Crystal  Symmetry  System  Functional  Remark  Formation energy [eV]
M'-YTaO4  P2/c  neutral Ta-on-Y antisite, 24-atom cell, from the pure elements  DFT (PBE)  doubtful  5.75
In2PAs  Cm  neutral indium vacancy (site 5 of 6), 24-atom cell, from the pure elements  DFT (PBE)  doubtful  3.50
Li2GaAlTe4  I-4  neutral Li-on-Ga antisite, 32-atom cell, from the pure elements  PET-OMat-S (machine-learned potential)  -  1.06
Zr3HfO8  Amm2  neutral zirconium self-interstitial, 24-atom cell, from the pure elements  DFT (LDA)  doubtful: it includes the strain energy of another functional's geometry  2.14